Simulation summary

Crystal	Symmetry	Functional	Result
anti-Ruddlesden-Popper Ca4Sb2O	-	r²SCAN	net magnetization 0.00 Bohr magnetons per atom
Lu2Ag2In	P4/mbm	r²SCAN	density 10.06 g/cc; energy above the convex hull of competing phases 15 meV atom⁻¹; cohesive energy 3.74 eV atom⁻¹; D(EF) 0.62 per eV per atom
HfNbCo2	Fm-3m	r²SCAN	K0 173 GPa
ThIr	Cmcm	r²SCAN	density 15.02 g/cc; energy above the convex hull of competing phases -181 meV atom⁻¹; cohesive energy 7.62 eV atom⁻¹; D(EF) 0.59 per eV per atom
CsScI3	P63/mmc	r²SCAN+rVV10	ΔE for release of solid I 2.03 eV per I atom; first-stage gravimetric iodine release capacity 45.4 %
CoICl	I212121	r²SCAN+U+rVV10	density 3.92 g/cc; energy above the convex hull of competing phases 50 meV atom⁻¹
TlBiSBr2	P21/m	rev-vdW-DF2	calculated isolated monolayer bandgap 1.83 eV
FePdF5	C2/c	r²SCAN+U	average volume per atom 13.4 Å³/atom